Computed values

| formula | space group | system | functional | remark | result |
|---|---|---|---|---|---|
| thermal ALD of W on W(110) using WCl₅ and B₂H₆ | - | doses: 10 Pa for 2 s then 100 Pa for 10 s, with 5 s purges | a mean-field microkinetic model on optB88-vdW//rev-vdW-DF2 (worse than guessing on published processes) | this model missed its lab check; near this end, the outcome rests on a by-product's vapour pressure, which is very unsure | lowest temperature of the ALD window (scanned from 50 to 400 °C) 175 °C |
| cubic gallium monophosphide | - | Ga vacancy defect next to H in an interstitial position, charge -1, spin 1/2, about Cs symmetry, nucleus: H with 1 P at 1.42 Å, part of the defect, 2.98 Å from the atom with the most spin | r2SCAN on HSE06 geometries | - | isotropic ¹H hyperfine coupling a 1.05 MHz; axial ¹H hyperfine coupling b (A∥ = a + 2b) 2.13 MHz; net spin on the atom (in its Voronoi cell) 0.018 electrons |
| bare Nb(110) | - | ordered monolayer of the phosphonic acid C6H7O3P (R-PO(OH)2 → RPO3H* + ½ H2, R = phenyl), 3.72 molecules per nm², 2 per cell | BEEF-vdW on rev-vdW-DF2 geometries | this kind of calculation missed its lab check; such changes were mostly too negative; a ring has leant over, and binds through its carbons; a proton has passed between the heads, so the equation gives their average form | change in work function on coating -1.06 eV |
| bare m-HfO₂(-111) | - | band of the rock of CH3 bonded to N (mixed with the antisymmetric N-C stretch of CH3 bonded to N; the 3rd highest in wavenumber of 3 such; 5 modes per cell) at the reacting site after the step SiMe2(NMe2)2 → SiMe2(NMe2)* + NMe2*, 1.3 nm² surface cell | rev-vdW-DF2 | such values missed their lab check in r2SCAN+rVV10; the product may have lower forms | harmonic wavenumber (intensity-weighted mean) 1090 cm-1 |
| polar Pca2₁ ZrO₂ with anion-site N at 3.12% and charge-compensating O vacancies at 1.56% of the O sites | - | (111) film at -2% biaxial strain, Zr32O61N2 cell, lowest unconstrained path found for polarization reversal in 32 formula units | HSE06 on r2SCAN+rVV10 geometries | not checked against measurements | switching barrier 23.2 meV per formula unit |
| dipalladium silicide (Pd₂Si) | P-62m | osmium impurity atoms dissolved, element-rich limits at μi = μi(pure element) or where a vacancy formation energy reaches zero, other compounds neglected | optB86b-vdW on r2SCAN geometries | not checked against measurements; this route is in doubt | equilibrium activation energy of diffusion as an interstitial, from its most stable site (Pd-rich) 2.60 eV; equilibrium activation energy of diffusion as an interstitial, from its most stable site (Si-rich) 3.61 eV |
| amorphous In2O3 | - | O atom (of those within 4 Å) whose 1s level changes most at an O vacancy (charge +2) | r2SCAN with half a core hole | such values missed their lab check; a learned potential made the glass; some sites aren't minima in HSE06; some sites include a lasting rearrangement of the glass | onset of the O K-edge absorption (where the cross-section reaches 0.25 Mb, with 1 eV broadening, calibrated to ZnO's measured peak, mean over 29 sites) 531.05 eV; onset of the O K-edge absorption (where the cross-section reaches 0.25 Mb, with 1 eV broadening, calibrated to ZnO's measured peak, lowest of 29 sites) 530.34 eV; onset of the O K-edge absorption (where the cross-section reaches 0.25 Mb, with 1 eV broadening, calibrated to ZnO's measured peak, highest of 29 sites) 531.99 eV; scatter (1σ) of the onset of the O K-edge absorption (over 29 sites) 0.40 eV; onset of the O K-edge absorption (where the cross-section reaches 0.25 Mb, with 1 eV broadening, calibrated to ZnO's measured peak, mean over the 17 sites where it's bonded to 3 In) 530.99 eV; onset of the O K-edge absorption (where the cross-section reaches 0.25 Mb, with 1 eV broadening, calibrated to ZnO's measured peak, mean over the 11 sites where it's bonded to 4 In) 531.11 eV |
| α-cristobalite-type SiO₂(101) with a surface NH₂ concentration of 4.9 × 10¹⁸ m⁻² | - | surface Si atom (bonded to 3 O, and to O of the adsorbate; 1.5 Å below the adsorbate-free surface's top heavy atom) beside reacted atomic O (turned into H2NO (with NH2 from the slab, on Si)), θ = 0.61 nm⁻² | r2SCAN ΔSCF on r2SCAN+rVV10 geometries | its lab check passed, but had no case like this; one of several forms of this termination; the surface is metastable, as it has a lower form; other products may be lower | core-level Si 2p3/2 binding energy (from the vacuum level of the adsorbate-free surface, calibrated to one measured line) 107.03 eV; core-level Si 2p3/2 binding-energy shift (relative to the substrate's own line) 0.01 eV; initial-state part of the Si 2p3/2 shift (relative to the substrate's own line) -0.03 eV; final-state (screening) part of the Si 2p3/2 shift (relative to the substrate's own line) 0.04 eV |
| Sc at the Σ13 (510) symmetric tilt grain boundary about [001] in bcc Mo | - | Γ = 1/0.76 atoms/nm² | RPBE | only its sign in r2SCAN was checked against measurements | Rice-Wang change in the work of separation per solute atom (negative if embrittling) (solute at its most stable site on either fracture surface) -0.61 eV |
| indium zinc oxide (amorphous, 2 In per 1 Zn) | - | mean spectrum of 8 random O atoms, sample 4, generated by quenching, no defect introduced, smeared by 1 eV, energy axis anchored to the peak position measured for ZnO | r2SCAN with a full core hole | not checked against measurements; a learned potential made the glass | peak cross-section of the O K-edge absorption (1st of 2 peaks) 1.04 Mb; peak cross-section of the O K-edge absorption (2nd of 2 peaks) 0.73 Mb |
| extra O atom at an interstitial site near the amorphous Al₂O₃/amorphous SiO₂ interface | - | inside the amorphous Al₂O₃ film, 4.7 Å off interface 1, +1 state bonded to 2 aluminum and 1 oxygen, -2 state bonded to 3 aluminum | r2SCAN meta-GGA | one site in one model; includes a wider rearrangement of the stack; not converged with the cell's size; its depth differs with its charge; the same calculation in HSE06 missed its lab check | effective correlation energy U (charge 0) 1.86 eV |
| hafnium zirconate (HfZrO₄) | Pc | Sr-for-Hf substitution next to a Ti-for-Hf substitution, polar orthorhombic phase, Hf and Zr in alternate (001) planes, charge -1, spin 1/2, about C1 symmetry, nucleus: Hf with 7 O at 2.04 to 2.27 Å, 3.14 Å from the atom with the most spin | DD-PBE0 on HSE06 geometries | this charge is never the stable one | net spin on the atom (in its Voronoi cell) -0.004 electrons |
| molybdenite (molybdenum(IV) sulfide) | P6₃/mmc | C-for-S substitution next to a Ti-for-Mo substitution, 2H polytype, lattice fixed to experiment, defect charge 0, point group Cs | HSE06 hybrid DFT | - | mean distance from C to 2 Mo neighbours (for the defect's C) 1.981 Å |
| ZrSiO₄ in the amorphous state | - | one H2O molecule, at one cell's bottleneck, in a ring of 2 Zr, 4 Si and 6 O atoms, centred 2.05 Å from the nearest atom of the undisturbed glass, closest contact H to O 1.90 Å, at the transition state | r2SCAN+rVV10 | a learned potential made the glass; bonds of the glass change; for the intact gas, which may also react with the glass; one of the path's saddles is unconfirmed, so the barrier may be too low; a lower path may be missing | Bader charge of the molecule 0.01 e; longest bond length in the molecule 0.975 Å; largest displacement of an atom of the glass 0.52 Å; strain energy of the glass 0.94 eV |
| bare Ta(110) | - | surface Ta atom (bonded to 10 Ta, and to Cl of the adsorbate; level with the adsorbate-free surface's top heavy atom; one of 6 alike) beside intact adsorbed HfCl4, coverage 0.81 per nm² | RPBE ΔSCF on r2SCAN+rVV10 geometries | its lab check passed, but had no case like this; partly dissociated, with a bond stretched by over 18% | core-level Ta 4f7/2 binding energy (from the Fermi level, calibrated to one measured line) 22.08 eV; core-level Ta 4f7/2 binding-energy shift (relative to the substrate's own line) 0.51 eV |
| bare (0001) face of beta-Si₃N₄ | - | O atom (bonded to C, and to Si of the surface; O-C 1.33 Å, O-surface Si 1.71 Å; one of 2 alike) of intact adsorbed dicobalt hexacarbonyl tert-butylacetylene, θ = 0.67 nm⁻² | r2SCAN on r2SCAN+rVV10 geometries | the surface is metastable, as it has a lower form; partly dissociated, with a bond stretched by over 18%; at best metastable, as a reacted form is lower; a bond of the surface opens | Bader charge of O (ground state) -1.35 e; range of the initial-state O 1s shifts over the like atoms (highest less lowest) 0.17 eV |